First-principles data

a free-standing (100) film of 6 cation layers cut from antipolar orthorhombic (Pbca) Hf0.5Zr0.5O2, indexed on a 10.0 × 5.2 × 5.1 Å cell, Hf and Zr in alternate planes, at -3% biaxial strain, bare; r2SCAN on r2SCAN+rVV10 geometries (remark: not checked against measurements; it may have no barrier to the lower form; only metastable); surface energy (mean of both faces, relative to the equally strained crystal): 1.93 J m-2; energy relative to the unstrained bulk monoclinic (P21/c) phase: 637.0 meV per cation; abs(E_vac(top face) − E_vac(bottom face)): 0.02 eV
clean Ir(111) surface after uptake of 5.2 N atoms/nm², lateral cell area of 0.76 nm²; r2SCAN+rVV10; nbb,broken per simulation cell: 0.0
amorphous SiO₂ surface at a coverage of 4.1 Si-CH₃ groups per nm², Ga atom (in a molecule with no bond to the surface; bonded to 3 C) of intact adsorbed GaEt3, adsorbed at a surface density of 0.69 × 10¹⁴ per cm²; r2SCAN+rVV10 (remark: one small patch, and a learned potential made the glass); smallest bond length d(Ga–C): 1.98 Å; distance from Ga to its farthest bonded C neighbor: 2.00 Å; height z (z = 0 at the top heavy atom of the adsorbate-free surface): 0.9 Å
cubic Cu (Fm-3m), atomic Se_ads on the (111) face, Se* on the fcc site in the middle of the terrace (CN = 3 to terrace Cu), one adsorbate per 7.6 Å step length, non-reconstructed (332) vicinal slab, 11.7 Å terraces, close-packed B-step with a triangular microfacet; GGA-PBEsol (remark: converged only to about 0.04 eV); ΔΦ relative to the clean surface: 0.15 eV
amorphous form of Ga₂O₃, O atom (bonded to 3 Ga; 3.94 Å from the defect) at interstitial H (charge +1; as a hydroxyl; nearest metals Ga at 2.5 Å, Ga at 2.6 Å, Ga at 2.9 Å, Ga at 3.0 Å and Ga at 3.3 Å); LAK on r2SCAN geometries (remark: such values missed their lab check; a learned potential made the glass); ¹⁷O quadrupole coupling constant (C_Q): 5.11 MHz
low-density amorphous InGaZnO₄ (5.53 g/cm³), Zn atom (bonded to 4 O; 4.00 Å from the defect) at an O vacancy (charge 0; the missing O was bonded to 2 In and 1 Ga; nearest metals Ga at 1.2 Å, In at 1.8 Å, In at 2.6 Å, Ga at 3.3 Å and Zn at 3.6 Å); LAK on r2SCAN geometries (remark: such values missed their lab check; a learned potential made the glass); zinc-67 quadrupolar coupling C_Q: 36.2 MHz
corundum (Al₂O₃), interstitial W atom (Wᵢ), lowest formation energy configuration for each q; HSE06 (remark: the same atoms are lower as another defect; a doubtful state; not checked against measurements); change in defect formation energy at -1.5% volumetric strain under hydrostatic deformation, charge state +4, Fermi level at the VBM: 616 meV; change in defect formation energy at +1.5% volumetric strain under hydrostatic deformation, charge state +4, Fermi level at the VBM: -599 meV; E_form(ε_biax = -2%) − E_form(ε_biax = 0), (001) plane, q = +4, EF = EV: 1376 meV; E_form(ε_biax = +2%) − E_form(ε_biax = 0), (001) plane, q = +4, EF = EV: -417 meV; formation enthalpy change of the defect in charge state +4 with uniaxial loading along [100] to -1% strain, preferred orientation, Fermi energy at the valence-band edge: 239 meV; formation enthalpy change of the defect in charge state +4 with uniaxial loading along [100] to +1% strain, preferred orientation, Fermi energy at the valence-band edge: -77 meV
CH₂NH(a) → CH₂(a) + NH(a) on the molybdenum (110) surface; rev-vdW-DF2 (remark: not checked against measurements); ΔE of reaction with adsorbates at infinite separation: -0.95 eV
uncovered (111) face of palladium; PBEsol on r2SCAN+rVV10 geometries; work function: 5.40 eV
uncovered (0001) face of ruthenium, band of the symmetric Ru-O stretch of OH bonded to three Ru (mixed with the skeletal bend at Ru bonded to O and 9 Ru; one mode per cell) at the reacting site after the step H2O → OH* + H* (H2O dissociates at a bond to H), lateral cell size 1.0 nm²; r2SCAN+rVV10 (remark: not checked against measurements; the product may have lower forms); IR intensity per cell with the field normal to the surface: 2.4 km/mol
ferroelectric orthorhombic HfO₂, defect pair of F replacing O and a missing Hf atom (F_O–V_Hf), lowest formation energy configuration for each q; HSE06 (remark: not checked against measurements); change in defect formation energy at -1.5% volumetric strain under hydrostatic deformation, charge state -1, Fermi level at the VBM: 94 meV; change in defect formation energy at +1.5% volumetric strain under hydrostatic deformation, charge state -1, Fermi level at the VBM: -105 meV; E_form(ε_biax = -2%) − E_form(ε_biax = 0), (001) plane, q = -1, EF = EV: -122 meV; E_form(ε_biax = +2%) − E_form(ε_biax = 0), (001) plane, q = -1, EF = EV: -66 meV; change in defect formation energy at -1% strain under uniaxial stress along [100], charge state -1, Fermi level at the VBM: -71 meV; change in defect formation energy at +1% strain under uniaxial stress along [100], charge state -1, Fermi level at the VBM: 56 meV
cubic NiAl (Pm-3m), under uniaxial compression along [111], all other stress components relaxed; r²SCAN; ε_trans along [1-10] at ε_axial = −0.8%: 0.2 %; ε_trans along [1-10] at ε_axial = −2%: 0.4 %; ε_trans along [1-10] at ε_axial = −4%: 0.8 %; ε_trans along [1-10] at ε_axial = −6%: 1.2 %; ε_trans along [1-10] at ε_axial = −8%: 1.6 %; ε_trans along [1-10] at ε_axial = −10%: 2.0 %